DFT results

We ran r2SCAN+rVV10 on the reaction Si2H6(g) → Si2H5* + H* (dissociative adsorption; Si2H5 goes to the Ge atom and H to the Si atom) at two neighbouring rebonded atoms at a step's foot (bare Si and bare Ge) on 2×1-reconstructed Si(001) with rebonded SB steps, otherwise H-terminated (4.73 nm² simulation cell) (remark: not checked against measurements) and found that its adsorption energy before reaction (negative if bound) is -0.53 eV and its reaction energy (from the separated reactants to the product) is -2.44 eV. When a free-standing (001)-cut membrane of rutile-structured GeO2 (P42/mnm) comprising 3 cationic layers (adsorbate-free, no symmetry breaking allowed) is calculated with r2SCAN+rVV10 (remark: not checked against measurements; keeps its phase only while its symmetry is held), the mean bond length in cation layer 1 (counted from the surface, mean of both faces) is 1.801 Å and the mean bond length in cation layer 2 (counted from the surface, mean of both faces) is 1.940 Å. We ran r²SCAN on He_i in iridium (Ir) [Fm-3m, #225] (alternative low-energy site, He coordinated by 3 Ir, 1.62 Å from the nearest ideal Ir position) and found that its shortest He-Ir distance is 1.83 Å. When the dissociation of adsorbed RuCl(CO) into adsorbed Ru(CO) and adsorbed Cl on the Ru/Si-terminated (110) surface of CsCl-type RuSi is calculated with harmonic transition-state theory on optB88-vdW//rev-vdW-DF2 (remark: the same calculation in rev-vdW-DF2 missed its lab check on barriers), the log10 of the forward rate constant in s⁻¹ (200 °C) is 3.6, the log10 of the forward rate constant in s⁻¹ (300 °C) is 5.2, the log10 of the forward rate constant in s⁻¹ (400 °C) is 6.4 and the log10 of the backward rate constant in s⁻¹ (300 °C, per site at unit coverages) is 11.9. When an In atom (bonded to 6 O; 3.47 Å from the defect) at interstitial H (charge -1; as H on metal; nearest metals Zn at 1.7 Å, In at 2.1 Å, Zn at 2.9 Å, Ga at 3.0 Å and In at 3.2 Å) in InGaZnO4 in the amorphous phase is calculated with r²SCAN (remark: not checked against measurements; a learned potential made the glass; usually not the lowest form at this charge; includes a lasting rearrangement of the glass; without the cell's charged background, about 0.2 eV higher per unit of positive charge; with the core hole its sign may differ), the initial-state In 1s binding-energy shift (relative to its element's mean in the defect-free film) is -0.19 eV and the initial-state In 1s binding-energy shift (relative to the same atom without the defect) is 0.07 eV. We ran rev-vdW-DF2//r2SCAN+rVV10 on the reaction O-H* + SiMe2(NMe2)2 → O-SiMe2(NMe2)* + HNMe2 (SiMe2(NMe2)2 = bis(dimethylamino)dimethylsilane) on amorphous MoO3 with 4.1 OH per nm² (a model of molybdenum's native oxide) (1.46 nm² cell) (remark: not checked against measurements; one patch of a glass that a learned potential made) and found that its reaction energy (from the separated reactants to the separated products) is -1.09 eV. We ran r²SCAN on dissolved Ti in Re [P63/mmc] (remark: this method missed its lab check on differences between solutes) and found that its equilibrium activation energy of diffusion by vacancies, from its most stable site is 4.61 eV. We ran PBEsol on r2SCAN geometries on the recoil ejection of Cl from the surface of (2×1)-reconstructed Si(100) surface with one H per dimer atom, of which 6.8 per nm² are then replaced with Cl (PKA: outermost Cl with 1 Cl–Si bond to the surface, direction: outward normal, cell: 1.18 nm², temperature: 0 K) (remark: the same calculation in r2SCAN missed its lab check on differences between elements' cohesive energies) and found that its frozen-atom removal energy (to take neutral Cl far away with every atom frozen) is 4.33 eV. We ran r2SCAN-D4//ωB97X-D3(BJ) on the gas-phase dissociation Si(vinyl)4 → Si(vinyl)3 + C2H3 (remark: not checked against measurements) and found that its bond dissociation energy at 0 K is 3.62 eV. We ran GGA-PBEsol on Mo_Al in w-aluminum nitride (q = +3) (remark: from a small supercell, whose images affect the defect strongly) and found that its distance from Mo to N (the 3 nearest N) is 1.86 Å, its stretching force constant between Mo and N (the 3 nearest N) is 20.9 eV/Å², its distance from Mo to N (the 4th nearest N) is 1.87 Å and its stretching force constant between Mo and N (the 4th nearest N) is 19.3 eV/Å². We ran LAK on r2SCAN geometries on an H atom (neighbours Zn at 1.66 Å (which has 3 O), In at 2.07 Å (5 O); nearest O at 2.55 and 2.58 Å) at interstitial H (charge -1; as H on metal; nearest metals Zn at 1.7 Å, In at 2.1 Å, Ga at 2.2 Å, In at 3.2 Å and In at 3.7 Å) in amorphous In-Ga-Zn oxide (In:Ga:Zn = 4:1:1) (remark: such values missed their lab check, which had only other elements; a learned potential made the glass; usually not the lowest form at this charge; includes a lasting rearrangement of the glass) and found that its quadrupole coupling C_Q of ²H is 0.054 MHz and its field-gradient asymmetry η is 0.52. We ran HSE on a Si dangling bond (backed by three Si, a model of the Pb1 centre) near the interface of Si4O5N2 on (001)-oriented Si (1.1 angstroms inside the silicon from interface 2) (remark: one site in one model; this method failed its lab check) and found that its transition level above valence band of Si (+1/0) is 0.13 eV and its transition level above valence band of Si (0/-1) is 1.13 eV.